First-principles data

Compound  Space group  System  Functional  Remark  Result
TiN  Fm-3m  coherent twin on (111) whose composition plane is a cation layer  r2SCAN meta-GGA  rough  dilatation normal to the fault plane 0.09 angstrom
the midpoint of the slip by 1/3[1-100] on (0001) in a random hcp Ti0.833Al0.167 alloy  -  without segregation  r2SCAN meta-GGA  this method probably overstates the magnetism; rough  normal expansion of the fault 0.09 angstrom
intrinsic stacking fault (ISF) on the (111) plane of random zincblende InP0.25As0.75  -  solute atoms not allowed to segregate  r2SCAN meta-GGA  -  normal expansion of the fault 0.02 angstrom
SiC  P63mc  double Shockley stacking fault (6,2) on (0001), 4H polytype, Zhdanov numbers counted towards the Si face, with 2×10²⁰ free holes per cm³  r2SCAN meta-GGA  -  dilatation normal to the fault plane -0.016 angstrom
I2 stacking fault on (0001) in a random wurtzite Al0.917Sc0.083N alloy  -  solute atoms not allowed to segregate  r2SCAN meta-GGA  -  normal expansion of the fault 0.098 angstrom
BeO  P63mc  I3 (T2) stacking fault on (0001)  r2SCAN meta-GGA  -  dilatation normal to the fault plane 0.01 angstrom; −eΔφ across the fault, going toward the cation face (φ = electrostatic potential) -0.264 eV
AlN  P6_3mc  (10-10) inversion domain boundary with the IDB* structure, n = 10×10²⁰ cm⁻³  r2SCAN meta-GGA  -  dilatation normal to the fault plane 0.033 angstrom
InAs  F-43m  extrinsic stacking fault on (111)  r2SCAN meta-GGA  -  dilatation normal to the fault plane 0.013 angstrom; −eΔφ across the fault, going toward the cation face (φ = electrostatic potential) 0.024 eV
halfway point of the 1/2[1-11](110) slip path in a random bcc W0.667Ti0.333 alloy  -  solute atoms not allowed to segregate  r2SCAN meta-GGA  this method probably overstates the magnetism; rough  normal expansion of the fault 0.17 angstrom
Al3Sc  Pm-3m  coherent twin boundary with (111) as the twin plane, εxx = εyy = −2%, with x and y in the plane  r2SCAN meta-GGA  rough  dilatation normal to the fault plane -0.04 angstrom
AlSb  F-43m  (111) nanotwin three interplanar spacings thick, for the two interfaces together  r2SCAN meta-GGA  -  dilatation normal to the fault plane 0.029 angstrom; −eΔφ across the fault, going toward the cation face (φ = electrostatic potential) 0.006 eV
Ir  Fm-3m  coherent twin boundary with (111) as the twin plane, εxx = εyy = −2%, with x and y in the plane  r2SCAN meta-GGA  rough  dilatation normal to the fault plane 0.01 angstrom
ZnS  F-43m  antiphase boundary on (110), after sliding sideways from the ideal structure  r2SCAN meta-GGA  -  dilatation normal to the fault plane 0.13 angstrom
Zr  P6_3/mmc  coherent twin boundary with (10-11) as the twin plane  r2SCAN meta-GGA  rough  dilatation normal to the fault plane 0.07 angstrom
Zn  P63/mmc  extrinsic stacking fault on (0001)  r2SCAN meta-GGA  rough  dilatation normal to the fault plane 0.02 angstrom
AlAs  F-43m  antiphase domain boundary on (110), after in-plane rigid-body translation from the ideal structure, 3% tensile strain normal to the plane, including work against the constant stress  r2SCAN meta-GGA  -  dilatation normal to the fault plane 0.113 angstrom
the intrinsic stacking fault on (111) in a random fcc Cu0.5Pt0.5 alloy  -  without segregation  r2SCAN meta-GGA  rough  normal expansion of the fault 0.04 angstrom
BAs  F-43m  antiphase domain boundary on (110), translated parallel to the fault from the ideal position, 10×10²⁰ conduction electrons per cm³  r2SCAN meta-GGA  -  dilatation normal to the fault plane -0.005 angstrom
GaAs  F-43m  intrinsic-type stacking fault on the (111) plane, n = 10×10²⁰ cm⁻³  r2SCAN meta-GGA  -  dilatation normal to the fault plane 0.012 angstrom
C  Fd-3m  coherent twin boundary on (111), under 2% tensile biaxial strain in the plane  r2SCAN meta-GGA  -  dilatation normal to the fault plane 0.032 angstrom
Pt3Ti  Pm-3m  (111) superlattice intrinsic stacking fault, 1/3[-1-12] translation across the fault plane  r2SCAN meta-GGA  rough  dilatation normal to the fault plane 0.01 angstrom
WSi2  I4/mmm  (110) stacking fault, translation vector 1/4[1-11], at a constant stress giving 3% contraction along the plane normal, with the work against it counted  r2SCAN meta-GGA  rough  dilatation normal to the fault plane -0.08 angstrom
CdSe  F-43m  intrinsic stacking fault on (111)  r2SCAN meta-GGA  -  dilatation normal to the fault plane 0.003 angstrom; −eΔφ across the fault, going toward the cation face (φ = electrostatic potential) 0.054 eV
the intrinsic stacking fault on (111) in a random zinc-blende Zn0.833Be0.167Se alloy  -  without segregation  r2SCAN meta-GGA  -  normal expansion of the fault 0.025 angstrom